Computed values

formula & space group & method & remark & double refraction at 589 nm (if that is longer than the direct-gap wavelength) & sub-direct-gap refractive index n(589 nm) \\
\hline
Li$_2$TiTeO$_6$ & Pnn2, no. 34 & r2SCAN with independent particles and HSE06's gap, at 589 nm & - & 0.115 & 2.02 \\
Mg$_4$CdTe$_5$ & I$\bar{4}$, no. 82 & r2SCAN with independent particles and G0W0's gap, at 589 nm & - & 0.000 & 2.35 \\
Ba$_2$Mg$_3$H$_{10}$ & C2/m, no. 12 & r2SCAN with independent particles and HSE06's gap, at 589 nm & - & 0.018 & 2.03 \\
perovskite CaTiO$_3$ & Pnma, no. 62 & r2SCAN with independent particles and HSE06's gap, at 589 nm & - & 0.005 & 2.31 \\
Ba3W2O9 & R-3c & r2SCAN with independent particles and HSE06's gap, at 589 nm & - & 0.111 & 2.06 \\
LaOSe & Cmce & r2SCAN with independent particles and HSE06's gap, at 589 nm & - & 0.672 & 2.80 \\
V2SiO4 & Fd-3m & r2SCAN+U with independent particles and r2SCAN+U's gap, at 589 nm & - & 0.058 & 2.25 \\
BaTiO$_3$ & Amm2, no. 38 & r2SCAN with independent particles and HSE06's gap, at 589 nm & - & 0.080 & 2.28 \\
SrSn3O2F10 & C2/m & r2SCAN with independent particles and HSE06's gap, at 589 nm & - & 0.044 & 1.54 \\
Ca$_3$Al$_3$N$_5$ & P$\bar{1}$, no. 2 & r2SCAN+rVV10 with independent particles and HSE06's gap, at 589 nm & - & 0.041 & 2.20 \\
PaTaO5 & C2/c & r2SCAN with independent particles and HSE06's gap, at 589 nm & - & 0.134 & 2.16 \\
BaNd$_2$S$_4$ & Pnma, no. 62 & r2SCAN with independent particles and HSE06's gap, at 589 nm & 4f levels left out & 0.026 & 2.54 \\